Computed values

## ZnNi₅B₂ (Immm)
r2SCAN results
remark: metallic, and in good metals electrons carry most of the heat
ratio of bulk to shear moduli (K/G): 2.52
speed of sound (longitudinal): 6.19 km s⁻¹
transverse sound velocity: 3.15 km s⁻¹
Debye-averaged speed of sound: 3.53 km s⁻¹
θ_Debye: 489 K
κ_min: 1.5 W m⁻¹ K⁻¹